Computed values

Q: What does DFT (r2SCAN) give for Mg2Al (Cmcm)?
A: The R(450 nm) is 87 %, the R(550 nm) is 87 %, the R(633 nm) is 87 % and the R(650 nm) is 87 %.

Task: estimate the DFT (r2SCAN) result for MgCu$_{3}$Al$_{9}$ (C2/m).
Answer: R(450 nm) 82 %, R(550 nm) 81 %, R(633 nm) 80 % and R(650 nm) 80 %

Q: What does DFT (r2SCAN) give for ScRuGa$_{2}$ (P2$_{1}$/m)?
A: The R(450 nm) is 48 %, the R(550 nm) is 51 %, the R(633 nm) is 54 % and the R(650 nm) is 55 %.

Task: estimate the DFT (r2SCAN) result for CaAg11Zn (C2/m).
Answer: R(450 nm) 81 %, R(550 nm) 86 %, R(633 nm) 87 % and R(650 nm) 88 %